Simulation summary

(110)-oriented InGaAsSb surface [No. 17], film thickness 13.0 Å / r2SCAN meta-GGA / nearest-neighbor distance averaged over all atoms 2.566 angstrom / height difference between the highest and lowest nuclei in the film 11.74 angstrom / closest atom–atom distance 2.448 angstrom
UCu2Si2 [I4/mmm], (100) surface, 3.9 Å film / GGA-PBEsol / nearest-neighbor distance averaged over all atoms 2.436 angstrom / height difference between the highest and lowest nuclei in the film 2.099 angstrom / closest atom–atom distance 2.322 angstrom
Y3Ru2Zn [P4/mmm], (110) surface, 9.6 Å film / r2SCAN meta-GGA / nearest-neighbor distance averaged over all atoms 2.852 angstrom / height difference between the highest and lowest nuclei in the film 7.423 angstrom / closest atom–atom distance 2.716 angstrom
(100)-oriented MgZnSe<sub>2</sub> surface [No. 31], film thickness 6.1 Å / HSE06 hybrid DFT / nearest-neighbor distance averaged over all atoms 2.445 angstrom / height difference between the highest and lowest nuclei in the film 4.413 angstrom / closest atom–atom distance 2.385 angstrom